DFT results

Q: What does PBE+D3(BJ) give for a (11-20) slab of hexagonal Na3LiS4 (sodium lithium sulfide) in P-6m2 (8.6-Å-thick slab)?
A: The CBM depth below vacuum is 2.8 eV.

Task: estimate the DFT (PBEsol) result for a (10-10) slab of trigonal MgZn5O6 (magnesium zinc oxide) in P31m (4.9-Å-thick slab).
Answer: CBM depth below vacuum 4.3 eV

Q: What does HSEsol give for a (11-20) slab of trigonal SrGeTeS6 in P312 (6.3-Å-thick slab) (remark: doubtful: the cells may differ in a second way, such as a distortion that only some of them made, so their differences needn't come from the stated change)?
A: The CBM depth below vacuum is 4.4 eV.

Q: What does HSE03 give for a sheet of ZrSe2?
A: The CBM depth below vacuum is 5.0 eV.

Task: estimate the DFT (PBEsol) result for a (100) slab of rutile hafnium oxide in P4_2/mnm (9.6-Å-thick slab).
Answer: CBM depth below vacuum 3.6 eV
Measurements on HfO2 (phase not stated) find an electron affinity of 2.7 eV.

Q: What does WC give for the (100) surface of InGaS2 in Pmn21 (7.5 Å film)?
A: The CBM depth below vacuum is 4.5 eV.

Task: estimate the rVV10 result for a (001)-cut slab of ScLuO3 (scandium lutetium oxide) (thickness ≈ 12 Å, indices referred to the ordered cell).
Answer: CBM depth below vacuum 2.5 eV

Task: estimate the r2SCAN meta-GGA result for a 2D slab of BiSbSTe2.
Answer: CBM depth below vacuum 4.4 eV